Calculated properties

Q: What does DFT (LDA) give for polar orthorhombic (Pca21) ZrO2 with La on 6.25% of the cation sites and compensating vacancies on 1.56% of the O sites ((001) film at +2% biaxial strain, one quasi-random Zr30La2O63 cell) (remark: not checked against measurements)?
A: The mean static dielectric constant at fixed strain is 27.7, the κ along the surface normal of the film (static, fixed strain) is 29.1, the ⟨ε_∞⟩ is 5.44, the ε_11^S (static, a = long axis) is 23.5, the b-axis static k value at fixed strain is 30.5 and the static dielectric constant along the polar c axis at fixed strain is 29.1.

Task: estimate the DFT-PBEsol result for Ce-doped monoclinic HfO2 (P21/c) with 6.25% of cation sites substituted (polar-phase (001) in-plane lattice, ε_∥ = 0%, this phase in its lowest-energy epitaxial orientation, single quasirandom Hf30Ce2O64 supercell) (remark: not checked against measurements).
Answer: mean static dielectric constant at fixed strain 19.2, static κ normal to the film at fixed strain, long axis out-of-plane, 2-fold axis in-plane 16.2, ⟨ε_∞⟩ 5.14, lowest principal clamped static permittivity ε^S 15.9, second-largest principal static permittivity at constant strain 20.3 and highest principal static relative permittivity at constant strain 21.3

Task: estimate the DFT (LDA) result for Pca2₁ Hf0.5Zr0.5O2 with Al on 6.25% and Ta on 6.25% of the cation sites ((001) film, ε_xx = ε_yy = -2%, single SQS cell (Hf14Zr14Al2Ta2O64)) (remark: not checked against measurements).
Answer: mean static dielectric constant at fixed strain 21.8, κ along the surface normal of the film (static, fixed strain) 23.0, ⟨ε_∞⟩ 5.32, ε_11^S (static, a = long axis) 19.1, b-axis static k value at fixed strain 23.3 and static dielectric constant along the polar c axis at fixed strain 23.0

Task: estimate the hybrid DFT (HSE06) result for 6.25 cat.% Y-doped tetragonal (P42/nmc) HfO2 with charge-compensating vacancies on 1.56% of the oxygen sites and the dopants filling consecutive cation planes perpendicular to the c axis of the polar phase (relaxed lattice, Hf30Y2O63 simulation cell) (remark: the same calculation in r2SCAN+rVV10 missed its lab check; the tetragonal cell is distorted, and is tetragonal only on average; the cell is held, and may deform if free).
Answer: mean static dielectric constant at fixed strain 45.0, lowest principal clamped static permittivity ε^S 22.3, second-largest principal static permittivity at constant strain 41.6 and highest principal static relative permittivity at constant strain 71.0

Task: estimate the DFT (r2SCAN) result for tetragonal (P42/nmc) HfO2 with Sc on 12.5% of the cation sites and compensating vacancies on 3.12% of the O sites (clamped to the polar phase's (111) plane at 0% biaxial strain, in its own lowest orientation, one quasi-random Hf28Sc4O62 cell) (remark: the same calculation in r2SCAN+rVV10 missed its lab check; the tetragonal cell is distorted, and is tetragonal only on average).
Answer: mean static dielectric constant at fixed strain 33.2, clamped static out-of-plane κ for a fourfold axis about 55° to the film normal 28.5, lowest principal clamped static permittivity ε^S 19.8, second-largest principal static permittivity at constant strain 32.9 and highest principal static relative permittivity at constant strain 46.8

Task: estimate the DFT (LDA) result for the monoclinic P21/c polymorph of HfO2 doped with strontium (6.25% of metal sites, each cation plane normal to the polar phase's b axis filled before the adjacent one is started) and compensated by oxygen vacancies (3.12% of oxygen sites) (relaxed lattice, Hf30Sr2O62 simulation cell).
Answer: mean static dielectric constant at fixed strain 17.3, lowest principal clamped static permittivity ε^S 14.4, second-largest principal static permittivity at constant strain 17.9 and highest principal static relative permittivity at constant strain 19.4

Q: What does hybrid DFT (HSE06) give for P21/c Hf0.5Zr0.5O2 with 12.5% of the cations replaced by Cr, charge-balanced by O vacancies at 3.12% site concentration (no applied stress, one SQS realization with cell contents Hf14Zr14Cr4O62)?
A: The mean static dielectric constant at fixed strain is 17.4, the lowest principal clamped static permittivity ε^S is 14.9, the second-largest principal static permittivity at constant strain is 18.0 and the highest principal static relative permittivity at constant strain is 19.5.

Q: What does DFT-PBEsol give for yttrium-doped ZrO2 in the polar Pca2_1 phase, Y on 6.25% of cation sites with compensating V_O on 1.56% of O sites ((001) film, ε_xx = ε_yy = +3%, single SQS cell (Zr30Y2O63)) (remark: not checked against measurements)?
A: The mean static dielectric constant at fixed strain is 31.0, the κ along the surface normal of the film (static, fixed strain) is 32.6, the ⟨ε_∞⟩ is 5.40, the ε_11^S (static, a = long axis) is 23.9, the b-axis static k value at fixed strain is 36.4 and the static dielectric constant along the polar c axis at fixed strain is 32.6.

Task: estimate the DFT-PBEsol result for polar orthorhombic (Pca21) Hf0.5Zr0.5O2 with Ce on 6.25% of the cation sites (stress-free, one quasi-random Hf15Zr15Ce2O64 cell).
Answer: mean static dielectric constant at fixed strain 25.5, ε_11^S (static, a = long axis) 22.3, b-axis static k value at fixed strain 27.8 and static dielectric constant along the polar c axis at fixed strain 26.5

Task: estimate the r2SCAN+rVV10 with PBEsol's Born charges and ε∞ result for a (001)-oriented TiO2/ZrO2 superlattice in the rutile structure (1 and 1 cation planes in turn, stress-free, space group Cmc21, the ideal rutile cell's axes a ≤ b, single domain at 0 K and fixed strain) (remark: this method missed its lab check; the cell is polar, so this may be a frozen ferroelectric's response; undoped rutile TiO2 comes out much too soft).
Answer: average total (electronic + ionic) dielectric constant 43.0, ε_⊥(ω = 0) normal to the layers 44.6, a-axis static dielectric constant 42.2, ε_b(0) 42.2 and static dielectric constant along c 44.6

Q: What does DFT (LDA) give for monoclinic (P21/c) ZrO2 with Be on 3.12% of the cation sites and compensating vacancies on 1.56% of the O sites (clamped to the polar phase's (001) plane at +2% biaxial strain, in its own lowest orientation, one quasi-random Zr31BeO63 cell) (remark: not checked against measurements)?
A: The mean static dielectric constant at fixed strain is 19.0, the clamped out-of-plane static permittivity, with the long and twofold axes both in the film plane is 21.2, the ⟨ε_∞⟩ is 5.19, the lowest principal clamped static permittivity ε^S is 16.1, the second-largest principal static permittivity at constant strain is 19.8 and the highest principal static relative permittivity at constant strain is 21.2.

Task: estimate the DFT (LDA) result for Si-doped monoclinic HfO2 (P21/c) with 6.25% of cation sites substituted (polar-phase (001) in-plane lattice, ε_∥ = -2%, this phase in its lowest-energy epitaxial orientation, single quasirandom Hf30Si2O64 supercell) (remark: not checked against measurements).
Answer: mean static dielectric constant at fixed strain 17.3, static κ normal to the film at fixed strain, long axis out-of-plane, 2-fold axis in-plane 14.7, ⟨ε_∞⟩ 4.96, lowest principal clamped static permittivity ε^S 14.5, second-largest principal static permittivity at constant strain 18.3 and highest principal static relative permittivity at constant strain 19.2

Q: What does hybrid DFT (HSE06) give for monoclinic (P21/c) HfO2 with La on 6.25% of the cation sites, compensating vacancies on 1.56% of the O sites and uncompensated vacancies on 3.12% of the O sites (stress-free, one quasi-random Hf30La2O61 cell) (remark: not checked against measurements)?
A: The mean static dielectric constant at fixed strain is 18.1, the ⟨ε_∞⟩ is 4.58, the lowest principal clamped static permittivity ε^S is 15.3, the second-largest principal static permittivity at constant strain is 18.6 and the highest principal static relative permittivity at constant strain is 20.4.

Task: estimate the r2SCAN+rVV10 with PBEsol's Born charges and ε∞ result for Ba-substituted perovskite SrTiO3 (1 Ba on Sr sites per 4 formula units) ((001)-oriented film under -1% biaxial strain, space group P4mm, pseudocubic axes with a ≤ b, single domain, 0 K, constant strain) (remark: this method missed its lab check; for one orientation of the dopants; the cell is polar, so this may be a frozen ferroelectric's response; omits the quantum motion that keeps real SrTiO3 non-polar).
Answer: average total (electronic + ionic) dielectric constant 192, static out-of-plane permittivity 56.2, a-axis static dielectric constant 260, ε_b(0) 260 and static dielectric constant along c 56.2

Q: What does hybrid DFT (HSE06) give for charge-compensated Lu-doped tetragonal HfO2 (P42/nmc) with Lu on 12.5% of cation sites and vacancies on 3.12% of O sites (no applied stress, one SQS realization with cell contents Hf28Lu4O62) (remark: the same calculation in r2SCAN+rVV10 missed its lab check; the tetragonal cell is distorted, and is tetragonal only on average)?
A: The mean static dielectric constant at fixed strain is 24.7, the lowest principal clamped static permittivity ε^S is 23.9, the second-largest principal static permittivity at constant strain is 24.9 and the highest principal static relative permittivity at constant strain is 25.3.

Task: estimate the DFT (LDA) result for rutile-structured TiO2 with Ti-site co-substitution of 2 In and 2 Sb per 8-f.u. supercell (lowest arrangement found, stress-free, space group Cmmm, the ideal rutile cell's axes a ≤ b, single domain at 0 K and fixed strain) (remark: the same calculation in r2SCAN+rVV10 missed its lab check; a very soft mode makes the permittivity uncertain along one axis; functionals disagree over twofold along one direction; functionals disagree on whether it's polar; undoped rutile TiO2 comes out much too soft).
Answer: average total (electronic + ionic) dielectric constant 820, a-axis static dielectric constant 23.3, ε_b(0) 23.3 and static dielectric constant along c 2410

Q: What does DFT (LDA) give for the perovskite polymorph of LaScO3 ((001) film, biaxial ε_∥ = 0%, SG Pnma, pc axes a ≤ b, monodomain, 0 K, const. strain) (remark: not checked against measurements)?
A: The average total (electronic + ionic) dielectric constant is 29.9, the static out-of-plane permittivity is 29.4, the a-axis static dielectric constant is 29.2, the ε_b(0) is 31.2 and the static dielectric constant along c is 29.4.

Task: estimate the DFT-PBEsol result for polar orthorhombic (Pca21) ZrO2 with Ce on 12.5% of the cation sites, with the dopants clustered on neighbouring sites (stress-free, Zr28Ce4O64 cell).
Answer: mean static dielectric constant at fixed strain 29.7, ε_11^S (static, a = long axis) 24.8, b-axis static k value at fixed strain 31.3 and static dielectric constant along the polar c axis at fixed strain 33.0

Q: What does DFT (r2SCAN) give for monoclinic (P21/c) Hf0.5Zr0.5O2 with Zn on 9.38% of the cation sites and compensating vacancies on 4.69% of the O sites (stress-free, one quasi-random Zr15Hf14Zn3O61 cell)?
A: The mean static dielectric constant at fixed strain is 18.7, the lowest principal clamped static permittivity ε^S is 16.2, the second-largest principal static permittivity at constant strain is 19.7 and the highest principal static relative permittivity at constant strain is 20.2.

Task: estimate the hybrid DFT (HSE06) result for ZrO2, tetragonal, S.G. P42/nmc, cation sites 6.25% La and 6.25% Nb (no applied stress, one SQS realization with cell contents Zr28La2Nb2O64) (remark: the same calculation in r2SCAN+rVV10 missed its lab check).
Answer: mean static dielectric constant at fixed strain 47.4, lowest principal clamped static permittivity ε^S 21.3, second-largest principal static permittivity at constant strain 56.1 and highest principal static relative permittivity at constant strain 64.9

Q: What does DFT (r2SCAN) give for Y,F-codoped monoclinic HfO2 (P21/c) with Y on 6.25% of cation sites and F on 3.12% of anion sites (no applied stress, one SQS realization with cell contents Hf30Y2O62F2)?
A: The mean static dielectric constant at fixed strain is 17.4, the lowest principal clamped static permittivity ε^S is 14.5, the second-largest principal static permittivity at constant strain is 18.1 and the highest principal static relative permittivity at constant strain is 19.5.

Task: estimate the DFT (r2SCAN) result for polar orthorhombic (Pca21) Hf0.5Zr0.5O2 with La on 6.25% of the cation sites, compensating vacancies on 1.56% of the O sites and uncompensated vacancies on 1.56% of the O sites (stress-free, one quasi-random Hf15Zr15La2O62 cell) (remark: not checked against measurements).
Answer: mean static dielectric constant at fixed strain 25.1, ⟨ε_∞⟩ 5.29, ε_11^S (static, a = long axis) 21.7, b-axis static k value at fixed strain 26.6 and static dielectric constant along the polar c axis at fixed strain 27.1

Task: estimate the DFT-PBEsol result for ZrO2 in the monoclinic P21/c phase with cation-site fractions of 6.25% Gd and 3.12% Ge and a compensating O-site vacancy fraction of 1.56% (no applied stress, one SQS realization with cell contents Zr29Gd2GeO63).
Answer: mean static dielectric constant at fixed strain 20.4, lowest principal clamped static permittivity ε^S 17.1, second-largest principal static permittivity at constant strain 21.1 and highest principal static relative permittivity at constant strain 22.9

Task: estimate the r2SCAN+rVV10 result for Ce-doped tetragonal Hf0.5Zr0.5O2 (P42/nmc) with 12.5% of the cation sites substituted (polar-phase (111) in-plane lattice, ε_∥ = -2%, this phase in its lowest-energy epitaxial orientation, single quasirandom Hf14Zr14Ce4O64 supercell) (remark: this method missed its lab check; the tetragonal cell is distorted, and is tetragonal only on average).
Answer: mean static dielectric constant at fixed strain 41.5, clamped static out-of-plane κ for a fourfold axis about 55° to the film normal 52.0, lowest principal clamped static permittivity ε^S 20.1, second-largest principal static permittivity at constant strain 37.2 and highest principal static relative permittivity at constant strain 67.2

Task: estimate the DFT (LDA) result for perovskite CaTiO3 with 1 Al for Ti and 1 interstitial H in 8 formula units (lowest arrangement found, stress-free, space group P1, pseudocubic axes a ≤ b ≤ c, single domain at 0 K and fixed strain) (remark: the same calculation in r2SCAN+rVV10 missed its lab check; the cell is polar, so this may be a frozen ferroelectric's response; r2SCAN+rVV10 overestimates undoped CaTiO3's permittivity).
Answer: average total (electronic + ionic) dielectric constant 95.4, a-axis static dielectric constant 73.5, ε_b(0) 100 and static dielectric constant along c 113

Q: What does DFT (r2SCAN) give for tetragonal (P42/nmc) Hf0.5Zr0.5O2 with Ca on 6.25% of the cation sites and W on 6.25% of the cation sites (stress-free, one quasi-random Hf14Zr14Ca2W2O64 cell) (remark: the same calculation in r2SCAN+rVV10 missed its lab check; the tetragonal cell is distorted, and is tetragonal only on average)?
A: The mean static dielectric constant at fixed strain is 44.9, the lowest principal clamped static permittivity ε^S is 21.3, the second-largest principal static permittivity at constant strain is 49.4 and the highest principal static relative permittivity at constant strain is 63.9.

Q: What does r2SCAN+rVV10 with PBEsol's Born charges and ε∞ give for Sn-substituted rutile TiO2 (1 Sn_Ti per 8-f.u. cell) ((110) film clamped to the lattice of RuO2, space group C2/m, the ideal rutile cell's axes a ≤ b, single domain at 0 K and fixed strain) (remark: this method missed its lab check; a very soft mode makes the permittivity uncertain normal to the film; functionals disagree on whether it's polar; undoped rutile TiO2 comes out much too soft)?
A: The average total (electronic + ionic) dielectric constant is 640, the static out-of-plane permittivity is 650, the a-axis static dielectric constant is 487, the ε_b(0) is 487 and the static dielectric constant along c is 940.

Q: What does r2SCAN+rVV10 with PBEsol's Born charges and ε∞ give for a (001)-oriented TiO2/HfO2 superlattice in the rutile structure (3 and 3 cation planes in turn, stress-free, space group Pm, the ideal rutile cell's axes a ≤ b, single domain at 0 K and fixed strain) (remark: this method missed its lab check; functionals give different space groups; the cell is polar, so this may be a frozen ferroelectric's response; undoped rutile TiO2 comes out much too soft)?
A: The average total (electronic + ionic) dielectric constant is 97.5, the ε_⊥(ω = 0) normal to the layers is 63.0, the a-axis static dielectric constant is 135, the ε_b(0) is 94.0 and the static dielectric constant along c is 63.0.

Task: estimate the hybrid DFT (HSE06) result for molybdenum-doped monoclinic Hf0.5Zr0.5O2, S.G. P21/c, cation-site fractions 12.5% Mo and 6.25% compensating vacancies (no applied stress, one SQS realization with cell contents Zr14Hf12Mo4O64).
Answer: mean static dielectric constant at fixed strain 20.1, lowest principal clamped static permittivity ε^S 16.8, second-largest principal static permittivity at constant strain 20.5 and highest principal static relative permittivity at constant strain 23.1

Task: estimate the DFT (LDA) result for anatase TiO2 with 2 Y for Ti and 1 W for Ti in 8 formula units (lowest arrangement found, stress-free, space group P1, the ideal anatase cell's axes a ≤ b, single domain at 0 K and fixed strain) (remark: the same calculation in r2SCAN+rVV10 missed its lab check; the anatase cell is partly reconstructed; a very soft mode makes the permittivity uncertain along one axis; functionals disagree over twofold along one direction; the cell is polar, so this may be a frozen ferroelectric's response).
Answer: average total (electronic + ionic) dielectric constant 84.9, a-axis static dielectric constant 28.1, ε_b(0) 209 and static dielectric constant along c 17.5

Task: estimate the DFT (r2SCAN) result for monoclinic (P21/c) ZrO2 with Ba on 3.12% of the cation sites and compensating vacancies on 1.56% of the O sites (clamped to the polar phase's (001) plane at +1% biaxial strain, in its own lowest orientation, one quasi-random Zr31BaO63 cell) (remark: not checked against measurements).
Answer: mean static dielectric constant at fixed strain 21.6, static κ normal to the film at fixed strain, long axis out-of-plane, 2-fold axis in-plane 18.1, ⟨ε_∞⟩ 4.86, lowest principal clamped static permittivity ε^S 17.7, second-largest principal static permittivity at constant strain 23.2 and highest principal static relative permittivity at constant strain 24.0

Q: What does DFT (r2SCAN) give for charge-compensated Mg-doped tetragonal Hf0.5Zr0.5O2 (P42/nmc) with Mg on 3.12% of cation sites and vacancies on 1.56% of O sites (polar-phase (001) in-plane lattice, ε_∥ = +1%, this phase in its lowest-energy epitaxial orientation, single quasirandom Zr16Hf15MgO63 supercell) (remark: the same calculation in r2SCAN+rVV10 missed its lab check; the tetragonal cell is distorted, and is tetragonal only on average)?
A: The mean static dielectric constant at fixed strain is 40.8, the strain-clamped static relative permittivity normal to the film, fourfold axis perpendicular to the film normal is 51.7, the lowest principal clamped static permittivity ε^S is 19.5, the second-largest principal static permittivity at constant strain is 49.7 and the highest principal static relative permittivity at constant strain is 53.2.